Computed values

Q: What does r2SCAN give for ordered AlAs₀.₄P₀.₆ (space group R3m, No. 160)?
A: The unit cell dimension a is 3.930 Å, the cell parameter along the c axis is 48.13 Å, the ρ is 2.923 g cm⁻³, the avg. NN distance rNN is 2.392 Å, the shortest Al–X distance (X in the first shell) is 2.373 Å and the d_max from Al to its first coordination shell is 2.454 Å.

Q: What does HSE06+D3 give for H₄SnNCl₃ (space group R3, No. 146)?
A: The unit cell dimension a is 7.349 Å, the cell parameter along the c axis is 11.63 Å, the ρ is 2.227 g cm⁻³, the avg. NN distance rNN is 1.596 Å, the shortest Cl–X distance (X in the first shell) is 2.222 Å and the d_max from Cl to its first coordination shell is 2.222 Å.